DFT results

## non-crystalline InGaZnO₄, O atom (bonded to 2 In and 2 Zn; 2.81 Å from the defect) at an O vacancy holding two H (charge +2; as one H on metal and a hydroxyl; the missing O was bonded to 2 In, 1 Ga and 1 Zn; nearest metals Ga at 2.0 Å, In at 2.2 Å, Zn at 2.5 Å, In at 2.5 Å and Zn at 3.2 Å)
r²SCAN results
remark: such values missed their lab check; a learned potential made the glass; the sign means little, as η is near 1
¹⁷O NMR quadrupolar coupling parameter C_Q: 2.15 MHz
EFG asymmetry parameter η: 0.92

## amorphous oxide with a metal composition of In:Ga:Zn = 3:1:2, O atom (neighbours Ga at 1.87 Å (which has 4 O), In at 2.17 Å (5 O), In at 2.17 Å (5 O); 2.91 Å from the defect) at an O vacancy (charge +2; the missing O was bonded to 1 In, 1 Ga and 2 Zn; nearest metals Zn at 2.3 Å, In at 2.7 Å, Zn at 2.7 Å, Ga at 2.9 Å and Ga at 3.3 Å)
r²SCAN results
remark: such values missed their lab check; a learned potential made the glass
¹⁷O NMR quadrupolar coupling parameter C_Q: 3.81 MHz
EFG asymmetry parameter η: 0.37

## amorphous oxide with a metal composition of In:Ga:Zn = 5:1:6, O atom (bonded to 3 In and 1 Zn; 2.85 Å from the defect) at interstitial H (charge -1; as H on metal; nearest metals Zn at 1.9 Å, In at 2.0 Å, In at 2.2 Å, Zn at 3.2 Å and Ga at 3.3 Å)
LAK on r2SCAN geometries results
remark: such values missed their lab check; a learned potential made the glass; usually not the lowest form at this charge
¹⁷O NMR quadrupolar coupling parameter C_Q: 2.52 MHz

## amorphous In-Ga-Zn oxide (In:Ga:Zn = 1:3:6), O atom (bonded to 1 In, 1 Ga and 2 Zn; 3.38 Å from the defect) at interstitial H (charge +1; as a hydroxyl; nearest metals Ga at 2.4 Å, In at 2.6 Å, In at 2.6 Å, Zn at 2.7 Å and Zn at 2.9 Å)
r²SCAN results
remark: such values missed their lab check; a learned potential made the glass; the sign means little, as η is near 1
¹⁷O NMR quadrupolar coupling parameter C_Q: 3.54 MHz
EFG asymmetry parameter η: 0.98

## amorphous In-Ga oxide (In:Ga = 1:1), O atom (bonded to 3 Ga at 1.90 to 1.96 Å), defect-free, quenched sample 2
r²SCAN results
remark: such values missed their lab check; a learned potential made the glass
¹⁷O NMR quadrupolar coupling parameter C_Q: 4.33 MHz
EFG asymmetry parameter η: 0.35

## non-crystalline In₂O₃, O atom (bonded to 4 In; 2.56 Å from the defect) at an O vacancy (charge +2; the missing O was bonded to 4 In; nearest metals In at 2.3 Å, In at 2.5 Å, In at 2.5 Å, In at 2.6 Å and In at 3.1 Å)
LAK on r2SCAN geometries results
remark: such values missed their lab check; a learned potential made the glass
¹⁷O NMR quadrupolar coupling parameter C_Q: 1.71 MHz

## amorphous In-Ga-Zn oxide (In:Ga:Zn = 2:1:1), O atom (bonded to 3 In and 1 Zn; 3.26 Å from the defect) at an O vacancy holding one H (charge +1; as H on metal; the missing O was bonded to 3 In and 1 Zn; nearest metals Zn at 1.9 Å, In at 2.2 Å, In at 2.4 Å, In at 2.6 Å and In at 3.5 Å)
HSE06 on r2SCAN geometries results
remark: such values missed their lab check; a learned potential made the glass
¹⁷O NMR quadrupolar coupling parameter C_Q: -3.39 MHz